Formula	Space group	Functional	Result
SnSi₃	Cm	SevenNet-0 (machine-learned potential)	lowest optical-branch frequency at the BZ center (negative for an imaginary mode) 74.56 cm^-1
KSiO2H	Cmcm	PBEsol	lowest optical-branch frequency at the BZ center (negative for an imaginary mode) -33.58 cm^-1; relative permittivity εr (electronic contribution, averaged over directions) 1.950; static refractive index n(0) averaged over directions 1.396
AgCu₂AsSe₄	I4̄2m	r²SCAN	lowest optical-branch frequency at the BZ center (negative for an imaginary mode) 24.21 cm^-1
ScAuGaAl₄	P4/mmm	HSE06	lowest optical-branch frequency at the BZ center (negative for an imaginary mode) 84.27 cm^-1